{"formula": "alpha-cristobalite SiO₂ (101) surface carrying 4.9 × 10¹⁴ single silanols/cm²", "case": "band of the Mo-O stretch of O bonded to Mo (mixed with the Si-O stretch of O bonded to Mo and Si; the lower in wavenumber of 2 such; one mode per cell) at the reacting site after the step O-MoOCl3* + H → O-MoOCl2* + HCl (earlier: MoOCl4 binds at O-H and loses Cl as HCl), supercell cross-section 1.6 nm²", "xc": "r2SCAN+rVV10", "remark": "the product may have lower forms", "average length of the bonds undergoing the stretching vibration [Å]": 1.658, "Cartesian interatomic force constant along the bond [eV/Å²]": 53.3, "share of the assigned vibration in the band [%]": 40}